Formula	Case	Method	Remark	C_Q(¹⁷O) [MHz]	Electric field gradient asymmetry parameter
amorphous GaZnO_x (Ga/Zn = 1/5)	O atom (bonded to 4 Zn; 2.74 Å from the defect) at an O vacancy holding one H (charge -1; as H on metal; the missing O was bonded to 4 Zn; nearest metals Zn at 1.6 Å, Zn at 1.8 Å, Zn at 1.8 Å, Zn at 2.5 Å and Zn at 3.4 Å)	r2SCAN meta-GGA	such values missed their lab check; a learned potential made the glass; metals trap two of the electrons, and in HSE06 such forms are almost never as stable as charge +1	-2.82	0.77